HSEsol+SOC run on W (Pm-3n, no. 223), +0.5% uniaxial deformation along [110] finished: calculated band gap = 0.00 eV [experiment: unstrained W (β, Pm-3n): band gap 0 eV (a metal, no gap)]
PBEsol run on Sc3HfZn4 (P4/mmm) finished: calculated band gap = 0.00 eV
MS-B86bl run on Mo2Cr3Fe (R-3m), at 4 GPa finished: calculated band gap = 0.00 eV
SOGGA run on Pt2AuCu5 (I4/mmm) finished: calculated band gap = 0.00 eV